Calculations on a surface Si atom (bonded to 4 O, and to N of the adsorbate; 1.2 Å below the adsorbate-free surface's top heavy atom) beside intact adsorbed HfCp(NMe2)3 on F-terminated amorphous SiO$_2$ (4.1 F nm⁻²) (0.69 nm⁻² coverage) with r²SCAN on r²SCAN+rVV10 geometries (remark: one small patch, and a learned potential made the glass; the surface is metastable, as it has a lower form) yield a ground-state QTAIM charge of Si of 3.21 e and a final-state Bader charge of Si, including the core-hole charge of 3.28 e.
Calculations on a surface Si atom (bonded to H and 2 Si, and to C of the adsorbate; 1.6 Å below the adsorbate-free surface's top heavy atom) beside reacted hexafluoroacetylacetone (enol) (inserted into a surface Si-Si bond) on Si(100)(2×1) with 0.5 ML NH$_2$ and 0.5 ML H paired on each dimer, with NH$_2$ confined to one side of the row (0.85 nm⁻² coverage) with r²SCAN on r²SCAN+rVV10 geometries (remark: other products may be lower) yield a ground-state QTAIM charge of Si of 1.16 e and a final-state Bader charge of Si, including the core-hole charge of -0.03 e.
With r²SCAN, we obtain for S on C's site next to interstitial F in 4H-SiC in P63mc (4H polytype, charge +1, on the C site with 4 Si at 1.88 to 1.90 Å, atom: Si with 3 C at 1.87 to 1.88 Å, 1 F at 1.91 Å and 1 S at 2.25 Å, 1.9 Å from the defect) a Si Bader charge q (ground state) of 2.74 e and a Bader charge difference Δq of Si (defective minus pristine crystal) of 0.01 e.
With r²SCAN on r²SCAN+rVV10 geometries, we obtain for a Si atom (bonded to 3 C and N; one of 2 alike) of intact adsorbed SiMe3(NHSiMe3) on bare, unpassivated NiSi(010) (space group No. 62, Pnma setting, b shortest) (0.44 nm⁻² coverage) (remark: the thin slab distorts; the surface is metastable, as it has a lower form; at best metastable, as a reacted form is lower) a ground-state QTAIM charge of Si of 2.81 e, a final-state Bader charge of Si, including the core-hole charge of 2.00 e, a Bader electrons gained by the adsorbate upon core-hole creation (overestimates the charge transfer) of 0.32 and a CLS_max − CLS_min for Si 2p3/2 over like atoms (initial state) of 0.07 eV.
Calculations on a surface Si atom (bonded to 3 N, and to N of the adsorbate; 0.3 Å below the adsorbate-free surface's top heavy atom; one of 2 alike) beside intact adsorbed SiH(NMe2)3 on β-Si$_3$N$_4$ (0001) surface without adsorbates (0.67 nm⁻² coverage) with r²SCAN on r²SCAN+rVV10 geometries (remark: the surface is metastable, as it has a lower form; at best metastable, as a reacted form is lower) yield a ground-state QTAIM charge of Si of 3.02 e and a final-state Bader charge of Si, including the core-hole charge of 2.85 e.